Calculated properties

1. Li2MnF4 (#7): PBE density 2.40 g/cm³, energy above competing phases 55 meV/atom, cohesive energy 4.31 eV/atom
2. BaMg2As2 (Pnma): r²SCAN formation energy -1.12 eV/atom
3. CaZrBi (#129): r²SCAN density 6.75 g/cm³, energy above competing phases 7 meV/atom, cohesive energy 4.07 eV/atom, states at Fermi level 0.27 per eV per atom
4. Co2TeO6 (#18): r²SCAN magnetic moment 0.00 μB/atom